Simulation summary

HSE06 at r2SCAN's lattice gives B on Si's site next to C on Si's site in 3C-SiC (F-43m) (3C polytype, charge +1, Cs symmetry, local vibrational mode: the 3rd highest of 6, mostly of atoms other than the defect's C and B, in a phonon gap) (remark: its lab check passed, but had no case like this; the structure may be metastable in r2SCAN) a harmonic wavenumber of 691 cm-1. r2SCAN+rVV10 gives a gain peak (mostly the bend of OH bonded to Si) in the infrared difference spectrum (after less before, reacting groups only, field normal to the surface, 20 cm-1 line width) of the step O-H* + SiMe3(NEt2) → O-SiMe2(NEt2)* + CH4 on amorphous SiO2 with 4.1 OH per nm² (1.5 nm² cell) (remark: such values missed their lab check in r2SCAN+rVV10; one small patch, and a learned potential made the glass; the product may have lower forms) a harmonic wavenumber of 1222 cm-1. PBEsol predicts that the band of the symmetric Ru-C stretch of CH bonded to two C and Ru (mixed with the symmetric Mo-Ru stretch of Ru bonded to five C and four Mo; one mode per cell) at the reacting site after the step RuCp2 → Ru(C5H5)* + C5H5* on clean Mo(110) (1.1 nm² cell) (remark: such values missed their lab check in r2SCAN+rVV10; the product may have lower forms) has a harmonic wavenumber of 311 cm-1. r2SCAN+rVV10 gives the band of the O-H stretch of OH bonded to Hf and two Zr (one mode per cell) at the reacting site before the step O-HfCl3* + H2O → O-HfCl2(OH)* + HCl (earlier: HfCl4 binds at O-H and loses Cl as HCl) on hydroxylated monoclinic ZrO2(-111) slab carrying 4.5 bridging OH groups per square nanometer (1.3 nm² cell) (remark: such values missed their lab check in r2SCAN+rVV10) a harmonic wavenumber of 3721 cm-1, an anharmonic wavenumber (Morse estimate) of 3534 cm-1 and a harmonic wavenumber with D in place of H of 2707 cm-1. PBEsol predicts that the band of the bend of OH bonded to Ga (the higher in wavenumber of 2 such; one mode per cell) at the reacting site after the step O-H* + O-AlMe2* → (O)2AlMe* + CH4 (earlier: AlMe3 monomer binds at O-H and loses Me as CH4) on a-InGaZnO4 surface at a coverage of 6.9 OH/nm² (1.2 nm² cell) (remark: such values missed their lab check in r2SCAN+rVV10; one small patch, and a learned potential made the glass; another conformer than in r2SCAN+rVV10; the product may have lower forms) has a harmonic wavenumber of 1032 cm-1. r2SCAN+rVV10 gives a loss peak (mostly the O-H stretch of hydrogen-bonded OH bonded to two Hf; the lower in wavenumber of 2 such) in the infrared difference spectrum (after less before, reacting groups only, field normal to the surface, 20 cm-1 line width) of the step O-H* + O-MoO2Cl* → (O)2MoO2* + HCl (earlier: MoO2Cl2 binds at O-H and loses Cl as HCl) on hydroxylated monoclinic HfO2(-111) with terminal and bridging OH densities of 2.3 and 2.3 nm⁻² respectively (1.3 nm² cell) (remark: such values missed their lab check in r2SCAN+rVV10; other bonds also changed, which the equation doesn't show; the product may have lower forms) a harmonic wavenumber of 3250 cm-1. PBEsol gives the band of the bend of NH bonded to two Si (mixed with the rock of CH3 bonded to N; antisymmetric Si-N stretch of NH bonded to two Si; one mode per cell) at the reacting site after the step N-H* + Hf(NMe2)4 → N-Hf(NMe2)3* + HNMe2 on amorphous Si3N4 with 4.3 NH2/nm² and 4.3 NH/nm² (1.2 nm² cell) (remark: such values missed their lab check in r2SCAN+rVV10; one small patch, and a learned potential made the glass; the product may have lower forms) a harmonic wavenumber of 1048 cm-1. r2SCAN+rVV10 predicts that a gain peak (mostly the twist of CH2 bonded to two C) in the infrared difference spectrum (after less before, reacting groups only, field normal to the surface, 20 cm-1 line width) of the step Si-H* + Ru(EtCp)(dmpd) → Si-Ru(EtCp)* + Hdmpd (dmpd = 2,4-dimethylpentadienyl) on Si(100)-(2×1):H with one H bonded to each Si of every dimer (1.2 nm² cell) (remark: the product may have lower forms) has a harmonic wavenumber of 1279 cm-1. HSE06 at r2SCAN's lattice predicts that an interstitial O atom in GaN (charge -2, C3v symmetry, local vibrational mode: the highest of 3 found about its light atoms, degenerate) has a harmonic wavenumber of 861 cm-1. rev-vdW-DF2 predicts that the band of the symmetric C-H stretch of CH3 bonded to N (one mode per cell) at the reacting site after the step SiMe3(NMe2) → SiMe3* + NMe2* on Ru(0001) covered by a quarter monolayer of hcp-hollow O in a (2×2) structure (1.0 nm² cell) (remark: such values missed their lab check in r2SCAN+rVV10; the product may have lower forms) has a harmonic wavenumber of 2886 cm-1. RPBE at r2SCAN's lattice gives a vacancy–N defect pair (V_O–N_O) in cubic O3Sc2 (charge +1, C1 symmetry, local vibrational mode: the only one, mainly a stretch of Sc-N) (remark: its lab check passed, but had no case like this) a harmonic wavenumber of 752 cm-1. r2SCAN predicts that an interstitial H atom in zircon-type O4SiZr (charge -1, C2h symmetry, local vibrational mode: the 2nd highest of 2, a bend or wag of H across its bonds to Si and Si) has a harmonic wavenumber of 1438 cm-1. HSE06 at r2SCAN's lattice gives P on Te's site next to a vacancy of Te in ZnTe (F-43m) (charge +1, Cs symmetry, local vibrational mode: the highest of 4, mainly a stretch of Zn-P) a harmonic wavenumber (64-site cell, one k-point) of 382 cm-1. HSE06 at r2SCAN's lattice predicts that a vacancy–N defect pair (V_As–N_As) in AsGa (charge +1, C1 symmetry, local vibrational mode: the 3rd highest of 3) (remark: the cell may be too small) has a harmonic wavenumber (64-site cell, one k-point) of 406 cm-1. r2SCAN gives P on Si's site next to P on Si's site in Si2N2O (Cmc21) (charge 0, C1 symmetry, local vibrational mode: the 2nd highest of 2, mostly of atoms other than the defect's P, in a phonon gap) (remark: its lab check passed, but had no case like this) a harmonic wavenumber of 865 cm-1. RPBE at r2SCAN's lattice gives a Si–Ga defect pair (Si_Al–Ga_Al) in θ-Al2O3 (No. 12) (charge -1, C1 symmetry, local vibrational mode: the only one, mainly a stretch of O-Si) (remark: its lab check passed, but had no case like this) a harmonic wavenumber of 1028 cm-1.